* tetragonal zirconium germanate (ZrGeO4) (space group I41/a), zinc on the zirconium site, 1 out of 8: r2SCAN+D3(BJ)-ATM total magnetic moment per cell 2 μB, max. atomic spin moment ms 0.189 μB